DFT results

formula  space group  case  method  result
rhombohedral Pt2Sn3  R-3c  (10-11) surface, 11.1 Å thick film  r²SCAN  average nearest-neighbor distance 2.622 Å; separation of the film's two opposite outermost atomic planes 9.690 Å; shortest interatomic distance d_min 2.599 Å
orthorhombic Mg2YPd  Cmcm  (001) surface, 16.5 Å thick film  r²SCAN  average nearest-neighbor distance 2.788 Å; separation of the film's two opposite outermost atomic planes 15.52 Å; shortest interatomic distance d_min 2.670 Å
Sn4GeS5Se5  Cm  sheet, 2 layers  HSE06+D3  average nearest-neighbor distance 2.559 Å; distance between the outermost atomic planes 9.359 Å; mean interlayer spacing ⟨d⟩ 6.245 Å
rhombohedral Hf6AlN  R-3  (11-20) surface, 12.4 Å thick film  r²SCAN  average nearest-neighbor distance 2.290 Å; separation of the film's two opposite outermost atomic planes 11.42 Å; shortest interatomic distance d_min 2.060 Å
MgZn2P2  -  (11-20) thin film, thickness ≈ 8 Å, indices referred to the ordered cell, Cu substituted for the outermost Zn  PBEsol  average nearest-neighbor distance 2.357 Å; distance between the outermost atomic planes 5.937 Å; nearest-neighbor distance between a substituted site and the rest of the film 2.259 Å
cubic ZrRuIrAl  F-43m  (110) surface, 8.8 Å thick film  r²SCAN  average nearest-neighbor distance 2.651 Å; separation of the film's two opposite outermost atomic planes 6.878 Å; shortest interatomic distance d_min 2.600 Å
monoclinic YMoN3  P2_1/m  (010) surface, 3.6 Å thick film  HSE06  average nearest-neighbor distance 1.863 Å; separation of the film's two opposite outermost atomic planes 2.201 Å; shortest interatomic distance d_min 1.717 Å
hexagonal CaZnGe  P-62m  (10-10) surface, 11.9 Å thick film  r²SCAN  average nearest-neighbor distance 2.726 Å; separation of the film's two opposite outermost atomic planes 11.27 Å; shortest interatomic distance d_min 2.557 Å
monoclinic La6GeSe5  C2/m  (010) surface, 6.4 Å thick film  r²SCAN  average nearest-neighbor distance 3.003 Å; separation of the film's two opposite outermost atomic planes 4.371 Å; shortest interatomic distance d_min 2.935 Å
MnFeAl2  -  (110) thin film, t ≈ 8 Å, outermost Al atoms replaced with Ti  PBEsol  average nearest-neighbor distance 2.446 Å; distance between the outermost atomic planes 6.201 Å; nearest-neighbor distance between a substituted site and the rest of the film 2.427 Å
RhPt  -  (10-11) thin film, approx. thickness: 9 Å, orientation: {533} (parent cubic basis), substitution: Ag for outermost Pt  PBEsol  average nearest-neighbor distance 2.649 Å; distance between the outermost atomic planes 9.010 Å; nearest-neighbor distance between a substituted site and the rest of the film 2.780 Å
tetragonal Hf5Fe4Cu  P4/mmm  (101) surface, 6.1 Å thick film  r²SCAN  average nearest-neighbor distance 2.532 Å; separation of the film's two opposite outermost atomic planes 5.189 Å; shortest interatomic distance d_min 2.428 Å
trigonal Cu2Al  P-3m1  (10-10) surface, 7.1 Å thick film  r²SCAN  average nearest-neighbor distance 2.483 Å; separation of the film's two opposite outermost atomic planes 5.473 Å; shortest interatomic distance d_min 2.453 Å
Ca5Mg  P4/mmm  (110) surface, 5.6 Å film  r²SCAN  average nearest-neighbor distance 3.520 Å; separation of the film's two opposite outermost atomic planes 2.742 Å; shortest interatomic distance d_min 3.270 Å
CoAuSn4  P4/mmm  (101) surface, 3.7 Å film  r²SCAN  average nearest-neighbor distance 2.624 Å; separation of the film's two opposite outermost atomic planes 2.034 Å; shortest interatomic distance d_min 2.519 Å
YNiSiN  -  (100) film, about 7 Å thick (on the ordered crystal's own axes), with Cu for the outermost Ni  PBEsol  average nearest-neighbor distance 2.010 Å; distance between the outermost atomic planes 5.748 Å; nearest-neighbor distance between a substituted site and the rest of the film 2.265 Å